Simulation summary

According to r²SCAN+rVV10, the reaction Nb-O + CH3OH → Nb-OCH3 + H-O of one molecule with one Nb-O bond in Nb$_2$O$_5$ in non-crystalline form (at one 2.05 Å bond picked for a low transition state, with the attacked Nb bonded to 6 O, and the leaving O to 2 Nb at an angle of 135° to the bond, before the molecule comes) (remark: a learned potential made the glass) has a Bader charge on the attacked Nb atom of 2.85 e and a net Bader charge on the departing O of -1.08 e.